DFT (PBEsol) gives the (010) surface plane of SrWO₄ [P2/c] (11.6 Å thick) an E_vac − E_VBM of 6.87 eV.
DFT (r2SCAN) gives Ge2Mg2SeS2Te [Cm] a conduction-band effective mass of 0.41 m_0.
PBEsol+D3 predicts that a neutral F interstitial in Si7CGe6 [R3] (28-atom cell) (remark: doubtful) has a net spin magnetic moment per cell of 0.054 μB and a largest atomic spin magnetic moment of 0.008 μB.
hybrid DFT (HSE06) predicts that a neutral carbon vacancy (V_C) (site 2 of 3) in HfZr₅C₅ [P1̄] (33-atom host supercell, chemical potentials taken from the elemental phases) (remark: doubtful: it includes the strain energy of another functional's geometry) has a formation enthalpy of 1.25 eV.
HISS+SOC predicts that the (100) surface of La2OSe2 [Cmc21] (4.2 Å film) has an E_vac − E_VBM of 6.65 eV.
vdW-DF-C09 predicts that the (100) surface plane of Hf₂PdCu₂ [P4/mbm] (6.8 Å thick) has a work function of 3.49 eV.
DFT (r2SCAN) predicts that a neutral Li interstitial in CuGaSiSe4 [I-4] (35-atom cell, from the pure elements) has a formation enthalpy of -0.16 eV.
DFT (PBEsol) predicts that Ir₃PtAl₄ [P4/mmm] has a second-order elastic constant C33 of 269.1 GPa, a second-order elastic constant C44 of 114.4 GPa, a νH of 0.310, an isotropic aggregate VP of 5.228 km/s, an isotropic aggregate VS of 2.741 km/s and a θD from the mean sound velocity of 381.9 K.
r2SCAN+SOC predicts that lithium incorporated on the magnesium sublattice (Li_Mg) in SrMg₂Rh [Cmcm] (substituted fraction x = 1/16) (remark: doubtful: it includes the strain energy of another functional's geometry) has a substitutional energy of 0.40 eV.
DFT (PBEsol) predicts that BaAg₂Al₂ [I4/mmm] has a cell volume per atom of 23.1 A^3/atom.
DFT (LDA) gives Si₆Ge₅S [P3m1] (distant pair) (remark: doubtful: it includes the strain energy of another functional's geometry) an energy change ΔE on forming the pair from isolated defects of 0.122 eV.
DFT (PBEsol) gives mercury incorporated on the indium sublattice (Hg_In) in Ni₃AuInBi [P3m1] (substituted fraction x = 1/6) a DOS near EF (about ±0.4 eV) of 0.592 states/eV per atom.
N12 gives the (101̄0) surface plane of Sc₃Ga₄Ge₂ [P6̄2m] (17.8 Å thick) a work function of 3.25 eV.
DFT (PBEsol) gives AuInSb [F-43m] a DOS near EF (about ±0.4 eV) of 0.527 states/eV per atom.
DFT (PBEsol) predicts that the (100) surface plane of Mn₂Pt₅Zn [Pbam] (13.6 Å thick) has a surface energy σ of 2.37 J m⁻².
rev-vdW-DF2 predicts that sulfur incorporated on the oxygen sublattice (S_O) in Ca₄OCl₆ [P6₃mc] (substituted fraction x = 1/4) has a computed maximum gap around the Fermi energy of 4.283 eV and a computed energy of the lowest unoccupied state relative to the highest occupied state of 4.283 eV.